Computed values

Task: estimate the DD-PBE0 on HSE06 geometries result for vanadium at the Ti position in anatase (TiO2) (charge -1, spin 1, about C2v symmetry, nucleus: V with 6 O at 1.93 to 2.07 Å, part of the defect and with the most spin) (remark: transition-metal guests' couplings missed their lab check; the orbital term is left out, and may be large).
Answer: isotropic ⁵¹V hyperfine coupling constant -127 MHz and ⁵¹V anisotropic hyperfine coupling constant b (A_∥ = A_iso + 2b) 51.2 MHz